Simulation summary

## Fe2CoPd2Ni3 (C2/m), +0.8% biaxial strain in the (010) plane
GGA-PBEsol results
longest Pd bond length in the first coordination shell: 2.576 Å